Calculated properties

Task: estimate the BEEF-vdW result for the (001) facet of Li₂AuSn₂ in I4₁/amd (14.7 Å thin film).
Answer: near-Fermi-level density of states (DOS, window half-width ≈ 0.2 eV) 0.427 states/eV per atom

Q: What does optPBE-vdW give for ScCuGa₂ in Cmcm?
A: The near-Fermi-level density of states (DOS, window half-width ≈ 0.2 eV) is 0.438 states/eV per atom.

Task: estimate the GGA-PBEsol result for the (110) facet of B2 TmCd (5.2 Å thin film).
Answer: near-Fermi-level density of states (DOS, window half-width ≈ 0.2 eV) 4.979 states/eV per atom, spin polarisation near the Fermi level -86.08 % and highest spin moment of any atom 1.194 Bohr magnetons

Q: What does r²SCAN give for the (100) surface of TiIrAu in C2/m (4.4 Å film) (remark: doubtful)?
A: The near-Fermi-level density of states (DOS, window half-width ≈ 0.2 eV) is 0.551 states/eV per atom.

Task: estimate the MS-B86bl result for the (101) facet of Sr₄SnP in P4/mmm (13.1 Å thin film).
Answer: near-Fermi-level density of states (DOS, window half-width ≈ 0.2 eV) 0.548 states/eV per atom

Task: estimate the GGA-PBEsol result for Ti₃Pd₂ in P4/mmm.
Answer: near-Fermi-level density of states (DOS, window half-width ≈ 0.2 eV) 1.126 states/eV per atom and highest spin moment of any atom 0.000 Bohr magnetons

Task: estimate the WC result for the (10-10) facet of Sr₃PdSn₃Bi₂ in P-62m (14.1 Å thin film).
Answer: near-Fermi-level density of states (DOS, window half-width ≈ 0.2 eV) 0.321 states/eV per atom

Task: estimate the BEEF-vdW result for a (100) slab of CdCoOS (thickness ≈ 11 Å, indices referred to the ordered cell, Zn substituted for the outermost Cd) (remark: doubtful: the cells may differ in a second way, such as a distortion that only some of them made, so their differences needn't come from the stated change).
Answer: near-Fermi-level density of states (DOS, window half-width ≈ 0.2 eV) 0.459 states/eV per atom, spin polarisation near the Fermi level -68.21 % and highest spin moment of any atom 2.276 Bohr magnetons

Task: estimate the HSE12s result for the (10-10) facet of Sc₃Ru₃BP₂ in P-62m (5.6 Å thin film).
Answer: near-Fermi-level density of states (DOS, window half-width ≈ 0.2 eV) 0.472 states/eV per atom

Q: What does HSE give for the (110) facet of MgZrCo in Cmcm (12.4 Å thin film)?
A: The near-Fermi-level density of states (DOS, window half-width ≈ 0.2 eV) is 0.512 states/eV per atom.

Q: What does TASK give for the (010) facet of TaRhP in Pnma (5.6 Å thin film)?
A: The near-Fermi-level density of states (DOS, window half-width ≈ 0.2 eV) is 0.556 states/eV per atom.

Q: What does GGA-PBEsol give for the (110) facet of Ti₃Mo in Imma (6.8 Å thin film)?
A: The near-Fermi-level density of states (DOS, window half-width ≈ 0.2 eV) is 1.580 states/eV per atom.